First-principles data

| Formula | System | Theory | Remark | Adsorption energy of the pre-reaction complex (negative if exothermic) [eV] | Energy of reaction for infinitely separated reactants and products [eV] | ΔEr for the most favorable site identified (isolated reactants → isolated products) [eV] | ΔE (separated reactants → adsorbed products) [eV] | Energy required to desorb the volatile reaction product [eV] |
|---|---|---|---|---|---|---|---|---|
| α-cristobalite SiO2(101) with 4.9 single silanols per nm² | etch step (*NH)SiF2(CH3) + HF(g) → *NH2 + SiF3(CH3)(g) (HF breaking the last Si-N back bond), 1.63 nm² cell | rev-vdW-DF2//r2SCAN+rVV10 | not checked against measurements | -0.46 | -0.50 | -0.64 | -0.94 | 0.43 |